DFT results

With HSE06 hybrid DFT, we obtain for N on O's site in Ag2SiO3 in P212121 (site 4a at 0.2 0.65 0.71) a (0/+) charge transition level above the VBM of 0.25 eV, a donor ionization energy (0/+) of 1.76 eV, an acceptor ionization energy (-/0) of 1.03 eV and a (-/0) charge transition level below the CBM of 0.98 eV. With r2SCAN meta-GGA, we obtain for a self-localized electron in Hf$_3$GeO$_8$ in No. 121 an E$_{ST}$ of 0.90 eV, a level position below the CBM of 2.57 eV, an energy cost of the lattice distortion of 1.67 eV and a migration barrier of 0.70 eV. With r2SCAN meta-GGA, we obtain for the (10$\bar{1}$0) face of Fe$_2$Mn$_3$Si$_3$ in No. 193 (Si termination above Fe) a m$_{loc}$ of the uppermost Fe sites of 2.24 μ_B and a m$_{loc}$ of the uppermost Mn sites of 3.58 μ_B. Calculations on interstitial H in Ba2DySbO6 in Fm-3m (in the growth that favours it most) with r²SCAN with HSE06 band edges yield an energy of defect formation with the Fermi level at the gap centre of 1.52 eV. With r²SCAN with HSE06 band edges, we obtain for a Ga vacancy defect in TiGa$_4$O$_8$ in No. 12 (4i site at (0.46, 0, 0.29)) a (3-/2-) charge transition level above the VBM of 1.51 eV and a (3-/2-) charge transition level below the CBM of 2.75 eV. Calculations on C on the N site in Ba$_2$Si$_5$N$_8$ in No. 31 (2a position with (x, y, z) = (0, 0.58, 0.1)) with r²SCAN with HSE06 band edges (remark: further charges may be stable) yield an acceptor ionization energy (-/0) of 1.44 eV and a (-/0) charge transition level below the CBM of 2.69 eV. Calculations on N on O's site in Y4Ti3GeO14 in R-3m (site 18h at 0.14 0.86 0.69) with DD-RSH-CAM yield a (2+/3+) charge transition level above the VBM of 2.49 eV and a (2+/3+) charge transition level below the CBM of 3.21 eV. Calculations on the (01$\bar{1}$2) face of Au$_4$LaCa$_2$Sr in No. 166 (2 Ca termination above 2 Au and, on the other side, 2 Au termination above SrLa) with r2SCAN meta-GGA yield an averaged surface energy E$_{surf}$ of 0.76 J/m² and a half the trace of the mean surface stress tensor (tensile positive) of 0.7 N/m.